Calculations on Sb (0001) (R-3m) deposited on La2O3 (0001) (P-3m1) with r2SCAN+rVV10 (remark: this method failed a lab check: work of separation) yield a W_sep of 0.332 J/m².